When PdC10N2H8Br2Cl2 [P-1] is calculated with r2SCAN with spin–orbit coupling, the SOC-induced valence-band spin splitting is 0.00 meV, the valence-band spin-splitting strength αv is 0.00 eV Å, the conduction-band spin splitting is 0.00 meV and the conduction-band spin-splitting constant α is 0.00 eV Å.
We ran r²SCAN on Rh5ZnB2 [Immm] and found that its Vzz(Zn) is 2.72 ×10²¹ V/m², its η of the EFG at Zn is 0.25, its Zn quadrupolar coupling magnitude is 8.02 MHz, its highest Zn NQR frequency is 2.38 MHz, its Vzz(B) is -0.44 ×10²¹ V/m² and its η of the EFG at B is 0.14.
When CsRb3Te2 [P-4m2] is calculated with r2SCAN+rVV10, the average volume per atom is 52.7 A^3/atom.
When NbWPt6 [P-6m2] is calculated with r²SCAN, the bandgap calculated with spin–orbit coupling (SOC) is 0.00 eV.
We ran r²SCAN on BaNiIrGa [R3m] and found that its average volume per atom is 22.3 A^3/atom.
We ran r²SCAN on Ca2ScPd2 [P4/mbm] and found that its formation enthalpy is -0.59 eV/atom.
We ran r2SCAN+rVV10 on C16H15 [P-1] and found that its electron DOS mass mde is 3.5 m_e, its conduction band effective density of states Nc at 300 K is 1.7e+20 cm^-3, its energy difference between the first and second conduction bands is 1.66 eV, its effective mass (holes) is 2.8 m_e, its hole density-of-states effective mass is 3.6 m_e and its hole effective density of states (Nv) at 300 K is 1.7e+20 cm^-3.
We ran r2SCAN+rVV10 shifted to the HSE06 gap on C17H17ClIN3O [Cc] and found that its zero-frequency electronic refractive index is 1.75, its electronic dielectric constant is 3.07, its 589 nm refractive index is 1.79, its long-wavelength birefringence is 0.143, its refractive-index anisotropy at 589 nm is 0.157 and its Abbe number is 23.
We ran r²SCAN on NaCa3RuO6 [R-3c] and found that its Pugh's ductility index (B/G) is 1.79, its speed of longitudinal sound waves is 6.89 km s⁻¹, its transverse acoustic velocity is 3.90 km s⁻¹, its average sound velocity is 4.33 km s⁻¹, its Debye temperature θD is 558 K and its κph,min is 1.5 W/(m·K).
We ran r²SCAN on AgAu2F8 [C2] and found that its magnetic moment per atom is 0.09 μB per atom.
We ran r²SCAN on CaScFe2Si2C [Cm] and found that its N_3d(EF) of Ca in states/(eV·Ca atom) is 0.17, its N_3d(EF) of Sc in states/(eV·Sc atom) is 0.49, its N_3d(EF) of Fe in states/(eV·Fe atom) is 0.57, its N_3p(EF) of Si in states/(eV·Si atom) is 0.11 and its N_2p(EF) of C in states/(eV·C atom) is 0.13.
We ran r²SCAN on Hf2ZrAgN [P4/mmm] and found that its reflectance at 450 nm is 50 %, its reflectance at 550 nm is 49 %, its reflectance at 633 nm is 52 % and its reflectance at 650 nm is 51 %.
We ran r²SCAN on Pd15InSn4 [P4/mmm] and found that its Drude plasma frequency is 2.96 eV, its √⟨v_F²⟩ is 3.32 ×10⁵ m/s, its ρ0 × λ is 21.7 ×10⁻¹⁶ Ω m², its lowest free-carrier plasma energy is 2.50 eV, its ωp,max is 3.17 eV and its ρλ product along the best axis is 19.7 ×10⁻¹⁶ Ω m².
We ran r²SCAN on LaRhCu2 [Pmmn] and found that its mean net atomic charge of La from Bader analysis is 1.33 e, its mean net atomic charge of Rh from Bader analysis is -0.99 e and its mean net atomic charge of Cu from Bader analysis is -0.17 e.
When TlCa2TaO6 [R3] is calculated with HSE, the calculated minimum direct band gap is 4.18 eV, the bandgap calculated with spin–orbit coupling (SOC) is 3.93 eV and the calculated smallest direct gap including spin–orbit coupling (SOC) is 4.18 eV.
We ran r2SCAN+rVV10 on CaCeCuSe3 [Cmcm] and found that its Vzz(Ca) is -1.65 ×10²¹ V/m², its η of the EFG at Ca is 0.32, its Ca quadrupolar coupling magnitude is 1.63 MHz, its highest Ca NQR frequency is 0.346 MHz, its Vzz(Cu) is -1.00 ×10²¹ V/m² and its η of the EFG at Cu is 0.71.